Simulation summary

According to DD-RSH-CAM, As on the Zn site in tetragonal MgZnSe₂ in No. 115 (ordered alloy) has a minimum As–Se interatomic distance in charge state 0 of 2.54 angstrom, an As off-site displacement, q = 0 of 0.69 angstrom, a minimum As–Se interatomic distance in charge state -1 of 2.56 angstrom, an As off-site displacement, q = -1 of 0.97 angstrom, a minimum As–Se interatomic distance in charge state -2 of 2.58 angstrom and an As off-site displacement, q = -2 of 1.51 angstrom.